| Crystal | Space group | Case | Functional | Energy of formation [eV] | expt. |
|---|---|---|---|---|---|
| Pd | Fm-3m | neutral Pd vacancy, 27-atom cell, from the pure elements | SevenNet-0 (machine-learned potential) | 0.95 | Pd (fcc, Fm-3m): vacancy formation energy 1.85 eV |